Formula; Symmetry; Case; Theory; Result
(011) ScRuGa surface; Imma, #74; terminated by a half layer of Sc, with Ru beneath and, on the other side, terminated by a half layer of Sc, with RuGa2 beneath; r²SCAN; "averaged surface energy E_surf 1.97 J/m²; mean surface stress (fxx + fyy)/2 (tension positive) 1.9 N/m"
(0001) MoAl5 surface; P321, #150; MoAl2-terminated, with 3 Al and Al beneath and, on the other side, terminated by 3 Al, with MoAl2, 3 Al, MoAl2, 3 Al, MoAl2, 3 Al, MoAl2, 3 Al, MoAl2, 3 Al and Al beneath; r²SCAN; "averaged surface energy E_surf 1.60 J/m²; mean surface stress (fxx + fyy)/2 (tension positive) 3.4 N/m"
(110) Cd2GeSiP4 surface; I-4, #82; P-terminated, with CdSi beneath and, on the other side, P-terminated, with CdGe beneath; r²SCAN; "averaged surface energy E_surf 0.76 J/m²; bulk CBM minus lowest unoccupied surface-state energy 0.53 eV; mean surface stress (fxx + fyy)/2 (tension positive) 0.8 N/m"
(0001) YZn5 surface; P6/mmm, #191; YZn2-terminated, with 3 Zn beneath and, on the other side, terminated by 3 Zn, with YZn2 beneath; r²SCAN; "averaged surface energy E_surf 1.33 J/m²; mean surface stress (fxx + fyy)/2 (tension positive) 2.8 N/m"
(103) Sr2Sb surface; I4/mmm, #139; Sr-terminated, with Sr and Sb beneath and, on the other side, Sr-terminated, with Sb beneath; r²SCAN+rVV10; "averaged surface energy E_surf 0.71 J/m²; mean surface stress (fxx + fyy)/2 (tension positive) 0.6 N/m"
(10-11) Ba4SrCa8 surface; R-3m, #166; Ca-terminated, with Sr beneath and, on the other side, Ba-terminated, with Ca, Ca, Ba, Ca, Ca, Ba, Ca and Ca beneath; r²SCAN; "averaged surface energy E_surf 0.48 J/m²; mean surface stress (fxx + fyy)/2 (tension positive) 0.2 N/m"
Sr7Ru6O21; R3; (01-12) surface, ending in SrO (out of SrO2) over O (out of SrO2) and Ru; r²SCAN; "averaged surface energy E_surf 1.18 J/m²; mean surface stress (fxx + fyy)/2 (tension positive) 0.1 N/m"
Ti2Fe2RhIrAl2; P-4m2; (100) surface, ending in TiFeIrAl over TiFeRhAl and, on the other side, ending in TiFeRhAl over TiFeIrAl; r²SCAN; "averaged surface energy E_surf 2.83 J/m²; mean surface stress (fxx + fyy)/2 (tension positive) 2.8 N/m"
Mg3W2Al18; Fd-3m; (111) surface, ending in Mg over 3 Al and, on the other side, ending in 3 Al over 3 Al and 6 Al; r²SCAN; "averaged surface energy E_surf 1.08 J/m²; mean surface stress (fxx + fyy)/2 (tension positive) 2.6 N/m"
(110) La6Ni6P17 surface; I-43m, #217; La2P5-terminated, with 2 P beneath and, on the other side, terminated by 2 P, with 2 Ni beneath; r²SCAN; "averaged surface energy E_surf 1.21 J/m²; mean surface stress (fxx + fyy)/2 (tension positive) 1.0 N/m"
(101) In2SbAs surface; I-42d, #122; terminated by a half layer of Sb, with In beneath; r²SCAN+rVV10; "averaged surface energy E_surf 0.75 J/m²; mean surface stress (fxx + fyy)/2 (tension positive) 1.1 N/m"
Y2MgGe2; P4/mbm; (100) surface, ending in Mg over Ge and, on the other side, ending in Ge over Y; r²SCAN; "averaged surface energy E_surf 1.26 J/m²; mean surface stress (fxx + fyy)/2 (tension positive) 0.7 N/m"
(10-10) delta-tungsten mononitride surface; -; W-terminated, with N beneath and, on the other side, N-terminated, with W beneath; r²SCAN; "averaged surface energy E_surf 1.54 J/m²; mean surface stress (fxx + fyy)/2 (tension positive) 6.0 N/m"
(11-20) ZrTi3Sb4 surface; R3, #146; Sb-terminated, with TiSb beneath and, on the other side, Sb-terminated, with ZrSb beneath; r²SCAN; "averaged surface energy E_surf 1.07 J/m²; mean surface stress (fxx + fyy)/2 (tension positive) 2.2 N/m"
(001) Ag3Sb surface; Pmm2, #25; terminated by a half layer of Sb, with Ag beneath; r²SCAN; "averaged surface energy E_surf 0.46 J/m²; mean surface stress (fxx + fyy)/2 (tension positive) 0.3 N/m"
TiNiGa; P-62m; (11-21) surface, ending in Ni over Ga and, on the other side, ending in 2 Ni over 2 Ti; r²SCAN; "averaged surface energy E_surf 1.89 J/m²; mean surface stress (fxx + fyy)/2 (tension positive) 1.7 N/m"
(112) Ag2ZnGeTe4 surface; I-4, #82; terminated by a half layer of Te, with 2 Te and Ag2ZnGe beneath and, on the other side, terminated by a half layer of Te, with Ag2ZnGe beneath; r²SCAN+rVV10; "averaged surface energy E_surf 0.53 J/m²; mean surface stress (fxx + fyy)/2 (tension positive) -0.1 N/m"
Sc4NiPt2Zn; R-3m; (10-11) surface, ending in Zn over Sc and, on the other side, ending in Sc over Pt, Sc and Ni; r²SCAN; "averaged surface energy E_surf 1.59 J/m²; mean surface stress (fxx + fyy)/2 (tension positive) 1.5 N/m"
(100) LiMg2Tl surface; Fm-3m, #225; LiTl-terminated, with 2 Mg beneath and, on the other side, terminated by 2 Mg, with LiTl beneath; r²SCAN; "averaged surface energy E_surf 0.73 J/m²; mean surface stress (fxx + fyy)/2 (tension positive) 1.6 N/m"
(10-10) Co2GaGe2 surface; P-3m1, #164; CoGe-terminated, with CoGe beneath and, on the other side, Ga-terminated, with CoGe beneath; r²SCAN; "averaged surface energy E_surf 1.31 J/m²; mean surface stress (fxx + fyy)/2 (tension positive) 2.4 N/m"
(110) Ca13Al14 surface; C2/m, #12; CaAl2-terminated, with Ca beneath and, on the other side, Ca-terminated, with Ca and Ca beneath; r²SCAN; "averaged surface energy E_surf 0.82 J/m²; mean surface stress (fxx + fyy)/2 (tension positive) 1.1 N/m"
(11-1) Cd2Ge2As3P surface; C2, #5; CdAs-terminated, with Ge beneath and, on the other side, As-terminated, with CdGe beneath; r²SCAN+rVV10; "averaged surface energy E_surf 0.75 J/m²; mean surface stress (fxx + fyy)/2 (tension positive) 0.9 N/m"
(001) Lu2BiO2 surface; I4/mmm, #139; Lu-terminated, with 2 O beneath and, on the other side, Bi-terminated, with Lu beneath; r²SCAN; "averaged surface energy E_surf 1.33 J/m²; mean surface stress (fxx + fyy)/2 (tension positive) -0.1 N/m"
(001) La3Rh4Ga2Si2 surface; Immm, #71; La-terminated, with Ga beneath and, on the other side, Ga-terminated, with Rh beneath; r²SCAN; "averaged surface energy E_surf 1.28 J/m²; mean surface stress (fxx + fyy)/2 (tension positive) 1.1 N/m"